Computed values

(benzene)(1,3-cyclohexadiene)ruthenium adsorbed on bare Co(0001), non-dissociative adsorption, θ = 1.19 nm⁻² by rev-vdW-DF2 (remark: the same calculation in r2SCAN+rVV10 missed its lab check; partly dissociated, with a bond stretched by over 18%) → adsorption energy (negative if bound) -1.08 eV
otherwise H-terminated 4H-SiC(000-1) with bilayer steps, reaction CH3* + H* → CH4(g) (recombinative desorption) at an atom of a step's edge and the lower terrace's nearest (Si-CH3 and C-H), 2.62 nm² supercell by r2SCAN+rVV10 → C-H distance at the transition state (a bond that the reaction forms) 1.21 Å, Si-C distance at the transition state (a bond that the reaction breaks) 2.30 Å, C-H distance at the transition state (a bond that the reaction breaks) 1.91 Å, lower bound on the transition state's imaginary frequency 396 cm-1
amorphous Si3N4 surface with 4.3 NH2 nm⁻² and 4.3 NH nm⁻², reaction N-H* + Ru(C6H6)(chd) → N-Ru(C6H6)(chd·H)* (Ru(C6H6)(chd) = (benzene)(1,3-cyclohexadiene)ruthenium) at a full inhibitor layer of acetylacetone (enol) (bound by Hacac + NH2* → C5H7O2* + NH3; 3.4 per nm²), surface cell area 1.16 nm² by HSE06-D3(BJ)//r2SCAN+rVV10 (remark: not checked against measurements; from a constrained structure, not a true saddle; its edge-sharing tetrahedra may be unusually reactive; one patch of a glass that a learned potential made; the slab has a lower form) → transition-state energy (relative to the separated reactants) 5.79 eV, activation barrier (from the adsorbed state) 6.43 eV, shift of the transition-state energy by the inhibitor (inhibited less uninhibited surface, each at its best site) 4.83 eV
zinc-blende InP (F-43m), O on P's site next to a vacancy of In, in its lowest form at each charge by r²SCAN → lowest principal value of the elastic dipole (positive if it expands the crystal) (charge -2, Fermi level at the valence band top) -16.5 eV, middle principal value of the elastic dipole (positive if it expands the crystal) (charge -2, Fermi level at the valence band top) -16.5 eV, highest principal value of the elastic dipole (positive if it expands the crystal) (charge -2, Fermi level at the valence band top) -9.9 eV
loss of one Cl atom from adsorbed AlCl3F to the surface, forming AlCl2F* and Cl*, on Al-terminated RuAl(100) by rev-vdW-DF2 (remark: this method missed its lab check) → activation barrier from the adsorbed reactant 0.21 eV
Co(0001) (bare) versus SiOCH, represented by methylated amorphous SiO2 with 2.8 Si–CH3 and 1.4 OH per nm², initial uptake of tricarbonyl(trimethylenemethane)ruthenium after the inhibitor bis(dimethylamino)dimethylsilane (100 Pa; a full layer wherever it stays), precursor pressure of 10 Pa by transition-state theory on r2SCAN+rVV10 (no better than guessing on published processes) (remark: this method missed its lab check on sticking probabilities; first steps on ideal surfaces, not a film's selectivity; one patch of a glass that a learned potential made; the limits are for a further step that takes 1 s or no time; the slab may have a lower form; this approach missed its lab check on selectivity; uptake on Co(0001) may be too high; uptake on SiOCH may be too high) → lower limit of log10 of the uptake rate on Co(0001) over that on SiOCH (150 °C) 20.5, upper limit of log10 of the uptake rate on Co(0001) over that on SiOCH (150 °C) 21.8
fcc Rh Σ5 (210)[001] symmetric tilt grain boundary with S segregant, 1.24 solutes per nm² of boundary by RPBE (remark: the same calculation in r2SCAN missed its lab check) → segregation energy from its most stable site in bulk Rh (negative if bound) (most stable site) -1.66 eV
Al (Fm-3m), Mn-O pair (Mn on Al's site and interstitial O), 108-site supercell, 4.35 Å apart, sharing 1 host neighbour, O beside 4 Al by r²SCAN → change in the relaxation volume on pairing 0.5 Å³, largest displacement of a host atom 0.17 Å, Bader charge of Mn -0.32 e, shortest Mn-Al distance 2.69 Å, displacement of Mn off the lattice site 0.02 Å, Bader charge of O -1.86 e
vapor-phase ligand metathesis of NbI5 with BH3 giving NbHI4 and BH2I by collision-limit rate theory on CCSD(T)//ωB97X-D3(BJ) (remark: not checked against measurements; no saddle was found, and the real rate may be far lower; one step's saddle wasn't found in DFT) → log10 of an upper bound on the rate constant in cm³ molecule⁻¹ s⁻¹ (100 °C, high-pressure limit) -9.9, log10 of an upper bound on the rate constant in cm³ molecule⁻¹ s⁻¹ (200 °C, high-pressure limit) -9.6, log10 of an upper bound on the rate constant in cm³ molecule⁻¹ s⁻¹ (300 °C, high-pressure limit) -9.4, log10 of an upper bound on the rate constant in cm³ molecule⁻¹ s⁻¹ (400 °C, high-pressure limit) -9.3
pair of neutral Ne and Ag atoms in vacuum, lowest potential curve found, separated-atom asymptote set to zero by scalar-relativistic Hartree-Fock (remark: not checked against measurements) → interaction energy (1.1 Å apart) 52.61 eV, interaction energy (1.2 Å apart) 33.87 eV, interaction energy (1.3 Å apart) 21.79 eV, interaction energy (1.4 Å apart) 14.08 eV, interaction energy (1.5 Å apart) 9.179 eV, interaction energy (1.6 Å apart) 6.051 eV
amorphous fluorinated silicon oxide (SiOF) with 7 at.% fluorine (simulation cell Si36F8O68), one H2O molecule by transition-state theory on r2SCAN on r2SCAN+rVV10 geometries (remark: not checked against measurements; the glass is a bond-switching model; may hold only below about 10^4 Pa; uncertain by an order of magnitude or more; a real film may be far more permeable; in some cells one of the path's saddles is unconfirmed, so the barrier may be too low) → log10 of the permeability in mol/(m s Pa) (dilute gas, 25 °C, median over 5 cells) -18.2
wurtzite Al0.67Sc0.33N(0001) thin-film capacitor with its top and bottom Al(111) electrodes shorted together, 8 cation planes thick, ordered alloy with zigzag chains of the rarer cation, fcc Al strained to fit the film, abrupt single-domain model, with 1/3 H added for each outermost cation at its top interface, polarized toward the top interface, planes counted from the interface that the polarization points away from by r2SCAN+rVV10 (remark: not checked against measurements; an electrode reconstructed) → out-of-plane polar cation-anion offset in cation plane 1 0.49 Å, out-of-plane polar cation-anion offset in cation plane 2 0.50 Å, out-of-plane polar cation-anion offset in cation plane 3 0.51 Å, out-of-plane polar cation-anion offset in cation plane 4 0.51 Å, out-of-plane polar cation-anion offset in cation plane 5 0.50 Å, out-of-plane polar cation-anion offset in cation plane 6 0.49 Å
aqueous conversion of [NiCl2(H2O)4] (octahedral, triplet) to [NiCl2(H2O)3] (square pyramidal, triplet), atom balance closed with H2O(liq) by LC-ωPBE-D3(BJ)/SMD//B3LYP-D4 with no outer waters (remark: not checked against measurements) → standard Gibbs energy change at 25 °C 10.9 kJ/mol
the gas-phase reaction MgMe2 + H2O → MgMe(OH) + CH4 by transition-state theory on ωB97M(2)//PBE0-D3(BJ) (remark: not checked against measurements; the reactants first form a complex; the barrier from the reactants' complex may be much higher) → log10 of the rate per molecule in s⁻¹ under 100 Pa of the co-reactant (200 °C) 6.6, log10 of the rate per molecule in s⁻¹ under 100 Pa of the co-reactant (300 °C) 6.1, log10 of the rate per molecule in s⁻¹ under 100 Pa of the co-reactant (400 °C) 5.8
lone K atom on a free-standing graphene membrane with a 21.8° tilt grain boundary consisting of pentagons and heptagons, at the transition state for crossing the sheet by r2SCAN+rVV10 (remark: the spin state depends on the k-mesh) → Hirshfeld moment of K 0.00 μB, net spin moment 0 μB
anyuiite (AuPb2), structure optimized with r2SCAN by r2SCAN with spin–orbit coupling → product ρλ of resistivity and mean free path (constant mean free path, along a) 16.1 ×10⁻¹⁶ Ω m², product ρλ of resistivity and mean free path (constant mean free path, along c) 19.7 ×10⁻¹⁶ Ω m², product ρλ of resistivity and mean free path (constant mean free path, from the conductivity's mean over directions) 17.1 ×10⁻¹⁶ Ω m²